First-principles data

When a Mo8Nb12Pd7S32Sc2Se8(0001) slab in R3m (slab: large) is calculated with BEEF-vdW, on RPBE's structures, the E_ads(O) from BEEF-vdW is 2.52 eV, the ΔE_OOH* (BEEF-vdW) is 3.76 eV and the difference in adsorption energies (O minus OOH) at the BEEF-vdW level is -1.24 eV. We ran BEEF-vdW, on RPBE's structures on a Mo8Nb4Pd7S16Se8(0001) slab in R3m (slab: large) and found that its E_ads(O) from BEEF-vdW is 2.54 eV, its ΔE_OOH* (BEEF-vdW) is 3.79 eV and its difference in adsorption energies (O minus OOH) at the BEEF-vdW level is -1.25 eV.